| Crystal | Symmetry | System | Theory | Result |
|---|---|---|---|---|
| InZnY3CaSe8 | R3m | - | HSE06 | theoretical least direct gap 0.83 eV; theoretical band gap with spin-orbit coupling 0.72 eV |
| cubic aluminium phosphide | - | - | a search for surface states (r2SCAN) | theoretical gap at the face 1.52 eV |
| Y2AlN (yttrium aluminum nitride) | Cmcm | - | r2SCAN | theoretical band gap 0.00 eV |
| NiGeTeO6 | P-31c | - | r2SCAN+U | volume 10.6 Å³ per atom |
| PbZn2O4 (lead zinc oxide) | Cmmm | - | r2SCAN | volume 12.5 Å³ per atom |
| Au3In intermetallic | P63/mmc | - | r2SCAN+rVV10 | magnetic moment 0.00 μB per atom |
| Ho2Pt intermetallic | Pnma | (001) face | r2SCAN | work function 2.87 eV |
| GeTeO4 | P21/m | - | HSE06 | magnetic moment 0.00 μB per atom |
| Os2GeSi2 | Pbcn | - | r2SCAN | bulk modulus 226 GPa |
| Rh6Au2Zn6Te (rhodium gold zinc telluride) | P-4m2 | - | r2SCAN | density 11.19 g/cm³; cohesive energy 3.67 eV/atom; states at Fermi level 0.421 per eV per atom |
| B2AsP | I-42d | - | r2SCAN | electronic permittivity by r2SCAN 9.13 |
| ZrRh3Au2 | P-3m1 | - | r2SCAN | density 13.74 g/cm³; energy above competing phases 21 meV/atom; cohesive energy 5.28 eV/atom; states at Fermi level 0.61 per eV per atom |
| In7Bi3TlSbS18 | Pm | neutral V_S defect, sulfur-rich environment | HSE06+D3 | formation energy 0.96 eV |
| MoTeSe | C2/m | - | HSE06 | theoretical band gap 0.00 eV |
| Ba4P2S | Pnma | - | r2SCAN+rVV10 | volume 35.0 Å³ per atom |
| SbAs3Te6 | P21/m | - | r2SCAN+rVV10 | volume 31.3 Å³ per atom |